aluminium nitride, Li_Al center, charge +1, spin 3/2, about C3v symmetry, nucleus: N with 4 Al at 1.87 to 1.94 Å, 3.13 Å from the atom with the most spin by PBEsol on HSE06 geometries -> ¹⁴N Fermi contact hyperfine constant -0.01 MHz, nitrogen-14 anisotropic hyperfine parameter (A∥ − a)/2 -0.09 MHz, e²Qq/h (¹⁴N) 0.01 MHz, integrated spin magnetization in the atom's Voronoi volume 0.028 electrons